DFT results

Compound, System, Functional, Remark, Result
a-InGaZnO4 cooled at a rate of 270 × 10¹² K/s, "Ga atom (bonded to 5 O at 1.81 to 2.12 Å), non-defective cell, melt-quench realization 5", LAK on r²SCAN geometries, such values missed their lab check; a learned potential made the glass, quadrupole coupling C_Q of ⁷¹Ga -22.4 MHz
gas-phase reaction AgCp + H2O → Ag(OH) + CpH, -, r²SCAN-D4//PBE0-D3(BJ), not checked against measurements; the saddle lies below the separated products; the barrier from the reactants' complex may be much higher, "activation enthalpy at 298 K (one step, from separated reactants) 4.3 kJ/mol"
oxidative attack of aqueous HO2⁻ on the Ge–Si bond of the Ge(SiH3)(OH)2–SiH3 cluster model of SiGe, "microsolvated by 3 additional H2O, c(etchant) = 1 mol/L, oxidation in multiple steps", DLPNO-CCSD(T)/CBS//B3LYP-D4 plus ωB97M-V/SMD solvation, "this method missed its lab check; the change with temperature is unreliable; another path, with a much lower barrier, may be taken instead; ωB97M-V's barriers for Ge and SiGe are far above those from measured etch rates", "log10 of the Eyring rate per bond in s⁻¹ (80 °C, 1 mol/L of etchant) 7.4"
"interfacial Sn in the Rh(111)/Al2O3(0001) coincidence interface (alpha polymorph of Al2O3, Al-terminated)", "most compressed Rh site, solute density 1/0.75 nm⁻², coincidence cell 3:1, twist 30°, ε(Al2O3) = -2.2%, -2.2%", r2SCAN meta-GGA, "not checked against measurements; an idealized interface, with no sites tried inside the Al2O3; the cell's two interfaces act on each other across the thin layer; a lower structure may exist; a lower, rearranged form isn't counted; the host has moments that may be an artifact", segregation energy from a substitutional site in bulk Rh (negative if bound) -0.08 eV